{"formula": "Ca2CN2I2", "sg": "C2/m", "xc": "GLLB-SC", "remark": "doubtful", "harmonic average of the effective mass of holes over crystal directions [m_0]": 0.928}
{"formula": "ScTlF6", "sg": "R-3", "case": "at 20 GPa", "xc": "MN15-L", "computed band gap [eV]": 5.17}
{"formula": "In2GaSbAs2", "sg": "I-4m2", "xc": "DFT (PBEsol)", "polycrystalline shear modulus in the Voigt-Reuss-Hill approximation [GPa]": 25.79, "modulus of elasticity (Hill average) [GPa]": 66.64, "second-order elastic constant C11 [GPa]": 91.97, "second-order elastic constant C12 [GPa]": 26.82, "second-order elastic constant C13 [GPa]": 41.59, "second-order elastic constant C33 [GPa]": 76.64}
{"formula": "PdPt8", "sg": "I4/mmm", "xc": "r²SCAN+D3(BJ)-ATM+SOC", "density of states N(E) averaged over approximately E_F ± 0.2 eV [states/eV per atom]": 1.613}